Crystal; Space group; Case; Functional; Remark; Surface energy [J/m²]
(100)-oriented CrIr2Rh surface; I4/mmm; 5.7 Å film; LDA; doubtful: it includes the strain energy of another functional's geometry; 3.76